Within PBEsol, orthorhombic calcium stannate (space group Imma) is found to have a lowest q = 0 optical phonon frequency ν_opt (minus sign if imaginary) of -38.59 cm-1.
Within PET-OMAD-S (machine-learned potential), monoclinic GeSiSn (space group C2/m) (-0.8% (100) biaxial strain) is found to have a lowest q = 0 optical phonon frequency ν_opt (minus sign if imaginary) of 50.66 cm-1.
Experimentally, unstrained Sb2S3 (Pnma) has a band gap of 1.62 eV. Within rVV10, monoclinic antimony trisulfide (space group P21/c) (+0.8% (010) biaxial strain) is found to have a calculated E_gap of 1.3 eV.
trigonal HfPt3S8 (space group P-3m1) was studied in HSE06+D3(BJ), where its mean atomic volume equals 18 Å^3/atom.
Within HSE06, rhombohedral SSe3Sn5Te (space group R3m) is found to have a calculated E_gap of 0.3 eV.
Within BLYP, orthorhombic AgSe3Ta (space group Cmcm) (remark: doubtful: it includes the strain energy of another functional's geometry) is found to have a formation energy per atom of -0.4 eV atom⁻¹.
trigonal Lu2O2Te (space group P-3m1) (-0.5% (10-10) biaxial strain) was studied in PBEsol, where its lowest q = 0 optical phonon frequency ν_opt (minus sign if imaginary) equals 99.14 cm-1.
Within PBEsol, rhombohedral magnesium cyanamide (space group R-3m) (+1.5% (0001) biaxial strain) is found to have a calculated direct gap Eg,dir of 4.383 eV.
Within PET-OMat-S (machine-learned potential), monoclinic Ag2AuCa3Pt3Sr3 (space group C2) (+1.2% (100) biaxial strain) is found to have an E_strain of 2.042 meV per atom and a mean in-plane normal stress in the tension-positive convention of 0.992 GPa.
Within AM05, cubic CaF6NaRb2 (space group Fm-3m) (external pressure of 12 GPa) is found to have a mean atomic volume of 14 Å^3/atom.
Within HSE06, Heusler AlHfNi2 is found to have a mean density of states in a window of roughly ±0.2 eV centred on EF of 0.536 states/eV per atom and an avg. Fermi velocity vF of 4.719 10⁵ m/s.
Si7C (space group Pmm2) (-2.4% uniaxial strain along [010]) was studied in HSE06, where its calculated E_gap equals 0.2 eV.